Computed values

crystal	space group	functional	result
CaNiIrGe$_2$	I$\bar{4}$m2, tetragonal	r²SCAN	net magnetic moment 0.10 μB/atom
C$_{12}$H$_{14}$O$_6$	P2$_1$/c, monoclinic	r2SCAN+rVV10	mean Bader charge (C) 0.45 e; mean Bader charge (H) 0.13 e; mean Bader charge (O) -1.20 e
(H$_3$O)AsF$_6$	P$\bar{1}$, triclinic	r2SCAN+rVV10 shifted to the HSE06 gap	refractive index at 589 nm (at 41° from a) 1.42; refractive index at 589 nm (at 38° from b) 1.45; refractive index at 589 nm (at 49° from a) 1.45
C14H7Cl2FN2O3	P-1	r2SCAN+rVV10 shifted to the HSE06 gap	refractive index at long wavelengths 1.83; electronic permittivity 3.33; refractive index at 589 nm 1.90; birefringence at long wavelengths 0.292; birefringence at 589 nm 0.349; Abbe number 14
Sr$_2$Cu$_2$Au	C2/m, monoclinic	r²SCAN	permittivity at 633 nm (ε1) -5.4; permittivity at 633 nm (ε2) 11
ZrPt9Al2	P4/mmm	r²SCAN	electrons per atom (filled shells, Zr 4d) 2.9; band centre from the Fermi level (filled shells, Zr 4d) -3.74 eV; electrons per atom (filled shells, Pt 5d) 8.9; band centre from the Fermi level (filled shells, Pt 5d) -3.61 eV; electrons per atom (filled shells, Al 3p) 2.1; band centre from the Fermi level (filled shells, Al 3p) -5.04 eV
Ba$_2$CaUO$_6$	C2/m, monoclinic	r2SCAN shifted to the HSE06 gap	onset of direct absorption at 1 per μm 4.81 eV; theoretical onset above band gap 0.69 eV; onset of direct absorption at 10 per μm 5.08 eV; direct absorption at 589 nm 0.00 per μm; efficiency of an ideal solar cell 0.5 μm thick by direct absorption 0.0 %
VMn$_2$Ga$_5$	I4/mmm, tetragonal	r²SCAN	mean Bader basin volume (V) 11.8 Å³; mean Bader basin volume (Mn) 12.5 Å³; mean Bader basin volume (Ga) 15.8 Å³
epsilon-TaN	P$\bar{6}$2m, hexagonal	r²SCAN	elastic constant (C11) 566 GPa; elastic constant (C12) 221 GPa; elastic constant (C13) 168 GPa; elastic constant (C33) 702 GPa; elastic constant (C44) 204 GPa
ScTeCl	Pmmn, orthorhombic	r2SCAN+rVV10	band centre from the valence band top (filled shells, Cl 3p) -4.59 eV
Ni$_2$PdSi	Cmcm, orthorhombic	r²SCAN	elastic constant (C11) 257 GPa; elastic constant (C12) 175 GPa; elastic constant (C13) 170 GPa; elastic constant (C22) 307 GPa; elastic constant (C23) 147 GPa; elastic constant (C33) 265 GPa
ordered Mg$_{0.5}$Cd$_{0.5}$Te	Amm2, orthorhombic	r2SCAN+rVV10	distance to the next valence band 0.02 eV
Na$_3$BP$_2$	P2$_1$/c, monoclinic	HSE06	theoretical band gap 2.61 eV
ScNi$_3$	Pm$\bar{3}$m, cubic	r²SCAN	states at the Fermi level 0.72 per eV per atom
BaRuO$_5$	R$\bar{3}$c, rhombohedral	r2SCAN shifted to the HSE06 gap	refractive index at long wavelengths 2.45; electronic permittivity 5.99; refractive index at 589 nm 3.00; birefringence at long wavelengths 0.253; birefringence at 589 nm 0.538; onset of direct absorption at 1 per μm 2.20 eV
TlCoTiS3	P21/m	r²SCAN	electron mass (along b) 0.83 m_e; electron mass (at 20° from the normal to the ab plane) 2.8 m_e; electron mass (at 20° from a) 25 m_e
ScRu$_2$In	Fm$\bar{3}$m, cubic	r²SCAN	permittivity at 633 nm (ε1) 4.0; permittivity at 633 nm (ε2) 9.9
C$_9$H$_{14}$N$_4$O	P$\bar{1}$, triclinic	r2SCAN+rVV10	hole mass (at 20° from the normal to the ab plane) 7.8 m_e; hole mass (at 24° from [11−1]) 17 m_e; hole mass (at 2° from [1−10]) 33 m_e
Ag3SeF2	Immm	r²SCAN	plasma frequency 3.20 eV; rms Fermi velocity 5.26 ×10⁵ m/s; resistivity times mean free path 26.9 ×10⁻¹⁶ Ω m²; lowest plasma frequency 0.84 eV; highest plasma frequency 5.38 eV; resistivity times mean free path along best axis 9.81 ×10⁻¹⁶ Ω m²
La$_2$Pt$_3$Au$_4$	Fmmm, orthorhombic	r²SCAN	nearest neighbours (Pt–Pt) 2.71 Å; nearest neighbours (Au–Au) 2.75 Å; nearest neighbours (La–Au) 3.17 Å
FePt$_3$Cu$_2$	Cmmm, orthorhombic	r²SCAN	elastic constant (C44) 107 GPa; elastic constant (C55) 108 GPa; elastic constant (C66) 108 GPa
AgCoPO4	I-4	r2SCAN+U	elastic constant (C11) 108 GPa; elastic constant (C12) 68.2 GPa; elastic constant (C13) 72.5 GPa; elastic constant (C33) 78.9 GPa; elastic constant (C44) 16.6 GPa; elastic constant (C66) 17.8 GPa
Ti$_3$Zn$_2$Al$_4$	C2/m, monoclinic	r²SCAN	states at the Fermi level per eV per atom of its element (Ti 3d) 0.92; states at the Fermi level per eV per atom of its element (Zn 3d) 0.014; states at the Fermi level per eV per atom of its element (Al 3p) 0.099
Rb6Ge2O7	P21/c	r²SCAN	shear modulus 17.6 GPa; Young's modulus 45.7 GPa; Poisson ratio 0.30; density 4.18 g/cm³; hydrostatic bulk modulus 37.3 GPa; universal anisotropy index 0.13